formula & space group & system & theory & remark & static dielectric constant & measured \\
\hline
AgCuAl2O4 & P-6m2, No. 187 & -3.6% biaxial strain in the (0001) plane, other dimensions held & r²SCAN & - & 10.0 & - \\
RbLuTe2 & R-3m, No. 166 & - & r²SCAN & - & 11.5 & - \\
Cu2ZnSiS4 & Pc & +2.4% biaxial strain in the (100) plane & r²SCAN & - & 9.0 & - \\
rock-salt CaO & Fm-3m & +0.8% uniaxial strain along [110] & LDA & - & 15.1 & unstrained CaO (Fm-3m): static permittivity = 11.8 (283 K, at 2 MHz) \\
FrCsTiCl6 & F-43m, No. 216 & - & r²SCAN & - & 6.0 & - \\
TiAuGa & F-43m, No. 216 & - & PBEsol & doubtful & 27.9 & - \\
wurtz-stannite Cu2CdSiS4 & - & +0.75% uniaxial strain along [010] & r²SCAN & - & 9.2 & - \\
Ga2NP & P-4m2, No. 115 & - & PBEsol+D4 & doubtful & 13.8 & - \\